DFT results

Formula, Symmetry, System, Functional, Remark, Result
copper (Cu), Fm-3m, "brittle cleavage on a (111) plane containing an interstitial hydrogen layer, H coverage 9.04 atoms nm⁻² or 1 per 2 primitive 1×1 cells, no net cell charge, cleavage through a 2.06 Å interlayer gap", PBEsol on rescaled r²SCAN geometries, not checked against measurements, relaxed cleavage energy (sum over both faces) 2.32 J m-2
Co, P63/mmc, "cleavage through a sheet of Ge on Co sites in the (0001) plane, 4.78 Ge per nm² or 1 per 4 primitive cells of the plane, neutral cell, cut between atomic planes 1.98 Å apart", RPBE on rescaled PBEsol geometries, not checked against measurements, relaxed cleavage energy (sum over both faces) 3.01 J m-2
ruthenium (Ru), P6_3/mmc, "(0001) cleavage with Cu replacing Ru atoms at the fracture plane, Cu coverage 3.95 atoms nm⁻² or 1 per 4 primitive 1×1 cells, no net cell charge, cleavage through a 2.13 Å interlayer gap", RPBE on rescaled r²SCAN geometries, not checked against measurements, relaxed cleavage energy (sum over both faces) 4.26 J m-2
MoP, P-6m2, "cleavage on the (0001) plane, WC-type structure, cut between atomic planes 1.59 Å apart, with P outermost on one side and Mo on the other", PBEsol on rescaled r²SCAN geometries, not checked against measurements, ideal work of separation to form two surfaces relaxed with (1×1) periodicity 6.29 J m-2; unrelaxed cleavage energy (total for both faces) 6.67 J m-2; rigid-block cohesive strength estimated at the separation of maximum traction in r2SCAN 49.7 GPa
aluminum (Al), Fm-3m, "(111) cleavage with Ge replacing Al atoms at the fracture plane, Ge coverage 3.63 atoms nm⁻² or 1 per 4 primitive 1×1 cells, no net cell charge, cleavage through a 2.30 Å interlayer gap", r²SCAN+rVV10 on r²SCAN geometries, not checked against measurements, relaxed cleavage energy (sum over both faces) 1.973 J m-2
hafnium nitride (HfN), Fm-3m, "(110) cleavage, both surfaces Hf–N terminated, initial interplanar distance 1.60 Å at the cleavage plane", PBEsol on rescaled r²SCAN geometries, not checked against measurements, ideal work of separation to form two surfaces relaxed with (1×1) periodicity 5.97 J m-2; unrelaxed cleavage energy (total for both faces) 6.34 J m-2; rigid-block cohesive strength estimated at the separation of maximum traction in r2SCAN 44.7 GPa
carbon (C), P6_3/mmc, "(10-10) cleavage, graphite-like lattice, one plane's atoms partitioned between the two half-crystals", r²SCAN+rVV10, not checked against measurements; may depend on the slab's thickness; r2SCAN probably overstates the clean faces' magnetism, ideal work of separation to form two surfaces relaxed with (1×1) periodicity 6.44 J m-2
LiNbO3, R3c, "cleavage on the (01-12) plane, LiNbO3-type structure, cut between atomic planes 0.98 Å apart, with Li outermost on one side and O on the other", PBEsol on rescaled r²SCAN geometries, not checked against measurements; may depend on the slab's thickness, ideal work of separation to form two surfaces relaxed with (1×1) periodicity 1.652 J m-2; unrelaxed cleavage energy (total for both faces) 2.52 J m-2
tantalum nitride (TaN), P-6m2, "(0001) cleavage, WC-type phase, step-like cut, periodic cell of 2.94 × 5.09 Å²", r²SCAN+rVV10 on r²SCAN geometries, not checked against measurements; may be of another magnetic state; r2SCAN probably overstates the clean faces' magnetism, "relaxed cleavage energy (sum over both faces, most stable structure found in r2SCAN) 7.80 J m-2"
hafnium oxide (HfO2), P2_1/c, "(001) cleavage, monoclinic baddeleyite phase, a < b < c, β = 100°, cleaved between atomic layers 0.21 Å apart, both surfaces O-terminated", HSE06 on r²SCAN geometries, not checked against measurements, ideal work of separation to form two surfaces relaxed with (1×1) periodicity 3.29 J m-2
molybdenum (Mo), Im-3m, "(110) cleavage, cleaved between atomic layers spaced 2.23 Å apart", PBEsol on rescaled r²SCAN geometries, not checked against measurements, ideal work of separation to form two surfaces relaxed with (1×1) periodicity 6.24 J m-2; unrelaxed cleavage energy (total for both faces) 6.41 J m-2; rigid-block cohesive strength estimated at the separation of maximum traction in r2SCAN 40.2 GPa